First-principles data

Compound & Space group & Theory & Remark & Largest local spin magnetic moment μ_spin [μ_B] \\
\hline
Cr-Ni compound CrNi7 & P4/mmm, no. 123 & HLE17 & doubtful & 3.447 \\